Simulation summary

Compound, Space group, Functional, Remark, Result, experimental value
NaBS2, R-3c, r2SCAN meta-GGA, -, shear modulus 7 GPa; Young's modulus of elasticity 18 GPa, -
rubidium tellurite, "C2/m, no. 12", r2SCAN meta-GGA, -, formation energy -1.60 eV per atom, -
Ge₃TeSe₂, "P3m1, no. 156", optB86b-vdW, -, formation energy -0.19 eV per atom, -
Gd₄O₄Se₃, "Amm2, no. 38", r2SCAN+rVV10, -, maximum local magnetic moment 6.86 μB; net magnetization 0.00 T; energetic preference for ferromagnetism over the lowest-lying alternative ordering -6 meV per magnetic atom, -
TiAsTe(011), "Immm, no. 71", r2SCAN+D4, -, work function Φ 4.96 eV, -
strontium iodide, "Pbca, no. 61", HSE06+D3, -, formation energy -1.93 eV per atom, formation enthalpy -135.5 kcal/mol (298 K)
NaFeAlH₆ (sodium iron aluminum hydride), "P312, no. 149", HSE06 hybrid DFT, -, theoretical electronic band gap 3.50 eV, -
BiCu3Ni4O12, Im-3, r2SCAN meta-GGA, -, magnetization M 0.20 μB per atom, -
Mn₅Ga₂Si (manganese gallium silicide), "I4/mmm, no. 139", r2SCAN+DMFT at 600 K with a fixed double counting, -, relative change in ρ at one-tenth of the assumed scattering rate 3 %; paramagnetic-state power factor at 600 K from dynamical mean-field theory 0.0 μW/(cm K²); DMFT electronic thermal conductivity κe at 600 K 9.18 W/(m·K), -
In₃PTe₃, "R3m, no. 160", r2SCAN+rVV10, -, magnetization M 0.00 μB per atom, -
Zr3Cu4Si2, P-62m, r2SCAN meta-GGA, -, "r2SCAN electron-phonon resistivity at 300 K in the lowest-resistivity direction, including any SOC correction 67.77 μΩ·cm", -
scheelite-type zirconium germanate, -, r2SCAN meta-GGA, -, ρ_calc 6.02 g/cm3; formation energy with respect to competing phases -15 meV atom⁻¹; atomisation energy per atom 6.29 eV per atom, -
V4O7, P-1, HSE06 hybrid DFT, without scattering by spins, "κL along a at 300 K (HSE06, BTE) 11.59 W/(m·K); lattice thermal conductivity along the b axis at 300 K from the Boltzmann transport equation with HSE06 11.67 W/(m·K); lattice thermal conductivity along the c axis at 300 K (BTE, HSE06) 12.22 W/(m·K); orientation-averaged phonon thermal conductivity at 300 K excluding phonon-isotope scattering (BTE with the HSE06 hybrid functional) 12.06 W/(m·K); HSE06 BTE lattice thermal conductivity κL in the best-conducting direction at 300 K 13.85 W/(m·K)", -
TlLaTiO₄ (thallium lanthanum titanium oxide), "P4/nmm, no. 129", "G0W0@r2SCAN, with spin-orbit coupling where it matters, at 300 K", -, conduction-band density of states mass from G₀W₀ 2.74 m_0, -
intermetallic KSr₈(301), "I4/mmm, no. 139", r2SCAN meta-GGA, -, work function Φ 2.69 eV, -
NaSrHfSbO₆(100), "F4̄3m, no. 216", r2SCAN meta-GGA, may be polar, surface energy 1.39 J/m2, -